Simulation summary

| Formula | System | Functional | Remark | Result |
|---|---|---|---|---|
| CH on the Si-terminated C49-TiSi2(021) surface (a < c < b) | - | RPBE//rev-vdW-DF2 | the same calculation in rev-vdW-DF2 missed its lab check | formation energy (against CH4(g) and H2(g)) 1.05 eV |
| clean (0001) surface of ruthenium | (1,3-cyclohexadiene)(p-cymene)ruthenium adsorbed on a full inhibitor layer of acetic acid (bound by AcOH → C2H3O2* + ½ H2; 7.6 per nm²), lateral cell area: 1.57 nm² | r2SCAN+rVV10 | - | shortest distance from the molecule's H to an inhibitor's H 2.14 Å; height of the precursor's Ru above the undisturbed layer's top heavy atom 4.9 Å; net Bader charge of the adsorbed molecule 0.01 e |
| Zr(NMe2)4 adsorbed on Si(100)-(2×1), with one H on each dimer atom | coverage 0.85 per nm², intact | ωB97M-V//r2SCAN+rVV10 | not checked against measurements | adsorption energy (negative if bound) -0.81 eV |
| amorphous InGaZnO4 quenched at 3 K/ps | O atom (bonded to 1 In and 2 Ga; 1.84 Å from the defect) at interstitial H (charge +1; as a hydroxyl; nearest metals Ga at 2.3 Å, Ga at 2.4 Å, In at 2.6 Å, Ga at 3.0 Å and Ga at 3.0 Å) | HSE06 on r2SCAN geometries | such values missed their lab check; a learned potential made the glass | quadrupole coupling C_Q of ¹⁷O 5.21 MHz |
| gaseous Ru(PhEt)⁻ | quartet, anion of: (ethylbenzene)ruthenium | r2SCAN-D4//ωB97X-D3(BJ) | the doublet is spin-contaminated, so the true gap may differ much | electronic energy of the doublet relative to the quartet 0.46 eV |
| reaction ZrFCl2(g) + e⁻ → ZrFCl⁺(g) + Cl⁻(g) + e⁻ | - | r2SCAN-D4//ωB97X-D3(BJ) | not checked against measurements | thermochemical threshold energy at 0 K 8.98 eV |
| 4H-SiC | Cl_{C}, 4H polytype, charge 0, spin 1/2, on the hexagonal site of C, about Cs symmetry, nucleus: C with 4 Si at 1.83 to 1.91 Å, 1.83 Å from the atom with the most spin, mean of 2 alike | HSE06 | - | isotropic ¹³C hyperfine coupling a 25.5 MHz; axial ¹³C hyperfine coupling b (A∥ = a + 2b) 2.45 MHz; net spin on the atom (in its Voronoi cell) 0.034 electrons; net s spin on the atom (in its PAW sphere) 0.004 electrons; net p spin on the atom (in its PAW sphere) 0.006 electrons |
| substitutional Al on the Ni site 4.4 Å below the Ni-terminated δ-Ni2Si(100) surface | b < a < c setting | BEEF-vdW on rescaled rev-vdW-DF2 geometries | the same calculation in rev-vdW-DF2 missed its lab check on pure metals; the clean slab may be magnetic | substitution energy (Al taken from solid Al, Ni returned to ferromagnetic solid Ni) 0.62 eV |
| amorphous HfO2 surface with an OH density of 6.7 nm⁻² | MoCl5 adsorbed on a full inhibitor layer of bis(dimethylamino)dimethylsilane (bound by SiMe2(NMe2)2 + H* → SiC4H12N* + C2H7N; 1.7 per nm²), 1.19 nm² periodic slab, gas held at 10 Pa | transition-state theory on r2SCAN+rVV10 | not checked against measurements; one patch of a glass that a learned potential made; with estimated vibrations | log10 of the equilibrium fractional coverage by the intact molecule, ignoring reactions (400 °C) -7.6 |
| clean α-Al2O3(0001) | F atom (bonded to Mo; F-Mo 1.83 Å; one of 3 alike) of intact adsorbed MoF6, coverage = 0.73/nm2 | PBEsol ΔSCF on r2SCAN+rVV10 geometries | its lab check passed, but had no case like this; partly dissociated, with a bond stretched by over 18%; at best metastable, as a reacted form is lower; a bond of the surface opens; less sure, as electrons probably drifted into a level that the hole pulls down | core-level F 1s binding energy (from the vacuum level of the adsorbate-free surface, calibrated to one measured line) 690.46 eV |
| 2H-WSe2 | Mn_{i} | DD-RSH-CAM | a lower state may be missing; a further charge may be stable; this method missed its lab check | highest stable charge 2 e; lowest stable charge 0.00 e |
| sublimation of 1/4 Nb4Cl16F4(s) to NbCl4F(g) | 1 formula unit per primitive cell of the P-1 molecular crystal | rev-vdW-DF2 | this method missed its lab check on differences between like compounds | change in zero-point energy on sublimation -2.2 kJ/mol |
| an isolated pair of neutral Sb and Pb atoms | lowest electronic state found, spin-unrestricted | scalar-relativistic r2SCAN | - | expectation value of S² (0.4 Å apart) 3.76; expectation value of S² (0.45 Å apart) 3.76; expectation value of S² (0.5 Å apart) 3.76; expectation value of S² (0.6 Å apart) 8.76; expectation value of S² (0.7 Å apart) 3.76; expectation value of S² (0.8 Å apart) 3.76 |
| amorphous In-Ga-Zn-O (In:Ga:Zn = 5:1:6) | Ga atom (bonded to 5 O; 3.75 Å from the defect) at an O vacancy (charge +2; the missing O was bonded to 3 In and 1 Zn; nearest metals In at 2.4 Å, In at 2.5 Å, Zn at 2.7 Å, In at 2.9 Å and Zn at 3.1 Å) | r²SCAN | not checked against measurements; a learned potential made the glass; without the cell's charged background, about 0.2 eV higher per unit of positive charge; with the core hole its sign may differ | initial-state Ga 1s binding-energy shift (relative to its element's mean in the defect-free film) 0.18 eV; initial-state Ga 1s binding-energy shift (relative to the same atom without the defect) 0.13 eV |
| amorphous In-Ga-Zn-O (In:Ga:Zn = 2:1:1) | O atom (bonded to 2 Ga and 1 Zn; 3.20 Å from the defect) at interstitial H (charge -1; as a hydroxyl; nearest metals Ga at 2.4 Å, In at 2.5 Å, In at 2.6 Å, Zn at 2.7 Å and In at 3.0 Å) | r²SCAN | such values missed their lab check; a learned potential made the glass; it may ionize in a larger cell; metals trap two of the electrons, and in HSE06 such forms are almost never as stable as charge +1 | quadrupole coupling C_Q of ¹⁷O 4.71 MHz; field-gradient asymmetry η 0.85 |
| monoclinic WP2 | r²SCAN geometry, b < c < a setting | HSE06 + Boltzmann transport with a constant mean free path | the same calculation in r2SCAN missed its lab check; so anisotropic that a polycrystal's value can lie far from the mean | apparent carrier density from the size of the mean Hall coefficient at 295 K 1.60 ×10²² cm⁻³; Hall mobility at 295 K per nm of mean free path 1.01 cm²/(V s) |